First-principles data

## clean GaAs(001)-β2(2×4), neutral S atom on As's site, 2.55 nm² cell
RPBE//r2SCAN+rVV10 results
remark: r2SCAN+rVV10 missed its lab check; the reference has a trapped carrier, so it depends on that one's depth
segregation energy from the seventh atomic layer to the top atomic layer, negative if favourable: -0.22 eV
segregation energy from the seventh atomic layer to the third atomic layer (a fourfold site) (negative if favourable): -0.36 eV
energy change on moving the atom from the seventh to the fifth atomic layer, negative if favourable: -0.22 eV